Task: estimate the r2SCAN result for Hf2Mo3Si4 in P21/c.
Answer: heat of formation -0.67 eV/atom

Task: estimate the optB88-vdW result for Rh2YCeP2 in No. 7 (remark: doubtful: it includes the strain energy of another functional's geometry).
Answer: heat of formation -1.27 eV/atom

Q: What does LDA give for ordered Sn0.25Ge0.75SSe in No. 16?
A: The heat of formation is -0.26 eV/atom.

Q: What does rVV10 give for Zr2HfSe2Te4 in No. 8?
A: The heat of formation is -0.97 eV/atom.

Q: What does r2SCAN give for NiPt3Ge2 in Pmc21?
A: The heat of formation is -0.30 eV/atom.

Task: estimate the r2SCAN+D3(BJ) result for SnAgPd4 in No. 12.
Answer: heat of formation -0.33 eV/atom

Task: estimate the HSE06 result for NiZr4P in No. 124 (remark: doubtful: it includes the strain energy of another functional's geometry).
Answer: heat of formation -0.70 eV/atom

Q: What does rev-vdW-DF2 give for ordered TiPtGe0.5Si0.5 in No. 160 (remark: doubtful: it includes the strain energy of another functional's geometry)?
A: The heat of formation is -0.89 eV/atom.

Q: What does optB88-vdW give for Cr5Ti3 in No. 229 (remark: doubtful: it includes the strain energy of another functional's geometry)?
A: The heat of formation is 0.09 eV/atom.

Q: What does MACE-MPA-0 (machine-learned potential) give for ZrGeO4 (zirconium germanate) in No. 88?
A: The heat of formation is -2.69 eV/atom.

Task: estimate the r2SCAN result for La4NP2Bi in No. 63 (remark: doubtful: it includes the strain energy of another functional's geometry).
Answer: heat of formation -1.60 eV/atom

Task: estimate the r2SCAN-L result for Pd5Ti2 in No. 15 (remark: doubtful: it includes the strain energy of another functional's geometry).
Answer: heat of formation -0.51 eV/atom

Q: What does LDA give for BaCa3Ge2 in Pmc21 (remark: doubtful: it includes the strain energy of another functional's geometry)?
A: The heat of formation is -0.64 eV/atom.

Task: estimate the MACE-MPA-0 (machine-learned potential) result for Ni2Co in No. 71.
Answer: heat of formation 0.00 eV/atom

Q: What does HSE06 give for FeAsSe in No. 14 (remark: doubtful: it includes the strain energy of another functional's geometry)?
A: The heat of formation is -0.03 eV/atom.

Q: What does LDA give for AuSb2F12 in No. 2 (remark: doubtful: it includes the strain energy of another functional's geometry)?
A: The heat of formation is -1.99 eV/atom.